Computed values

- ordered Cd0.75Hg0.25S (Cm, monoclinic): rev-vdW-DF2 volume 25.8 Å³/atom